Within optB86b-vdW+U, MoSe3 [Cmcm] is found to have a DOS within ~0.2 eV of E_F of 0.501 states/eV per atom.

AlNiCo2 [P4/mmm] was studied in PBEsol, where its DOS within ~0.2 eV of E_F equals 1.220 states/eV per atom, its mean carrier speed at the Fermi energy equals 1.839 10⁵ m/s, its spin polarization around the Fermi energy equals -73.17 % and its maximum spin magnetic moment on a single atom equals 1.333 Bohr magnetons.

Bi4Au4Sr [I4/m] was studied in r²SCAN, where its DOS within ~0.2 eV of E_F equals 0.336 states/eV per atom.

Within MN15-L, Sc2C [P-3m1] (at 16 GPa) is found to have a DOS within ~0.2 eV of E_F of 0.610 states/eV per atom and a mean carrier speed at the Fermi energy of 2.330 10⁵ m/s.

CrRuAs2 [Pmc2_1] (at the lattice parameters of RuCrP2) was studied in r²SCAN, where its DOS within ~0.2 eV of E_F equals 0.795 states/eV per atom.

Within BEEF-vdW, TiNi2Ga [P4/mmm] is found to have a DOS within ~0.2 eV of E_F of 0.825 states/eV per atom, a mean carrier speed at the Fermi energy of 2.618 10⁵ m/s, a shear modulus (VRH average) of 48.80 GPa, an E_VRH of 131.6 GPa, an elastic stiffness c11 of 177.2 GPa and an elastic stiffness c12 of 134.3 GPa.

Within r2SCAN+D3(BJ), VClBr3 [Pmn21] (remark: doubtful: the run may have ended in a false, metastable or unconverged electronic or spin state) is found to have a DOS within ~0.2 eV of E_F of 0.924 states/eV per atom and a maximum spin magnetic moment on a single atom of 1.124 Bohr magnetons.

Within MS-PBEl, NiAuO2 [C2/c] is found to have a DOS within ~0.2 eV of E_F of 0.395 states/eV per atom, a spin polarization around the Fermi energy of 78.20 % and a maximum spin magnetic moment on a single atom of 1.186 Bohr magnetons.

Within SCAN, C40 VSi2 [P6222] (+1% biaxial strain in the (11-20) plane, other dimensions held) is found to have a DOS within ~0.2 eV of E_F of 0.563 states/eV per atom.

Within r²SCAN, Al5CuIrMo [P3m1] is found to have a DOS within ~0.2 eV of E_F of 0.538 states/eV per atom.

Mo5Ta3 [Imm2] ((100)-plane biaxial strain: -1%) was studied in PBEsol, where its DOS within ~0.2 eV of E_F equals 0.479 states/eV per atom, its E(ε) − E(0) equals 5.374 meV per atom and its average of the two in-plane principal stresses (tension taken as positive) equals -5.247 GPa.

TiVS4 [P-3m1] was studied in MS-B86bl, where its DOS within ~0.2 eV of E_F equals 0.287 states/eV per atom, its spin polarization around the Fermi energy equals 76.76 % and its maximum spin magnetic moment on a single atom equals 1.233 Bohr magnetons.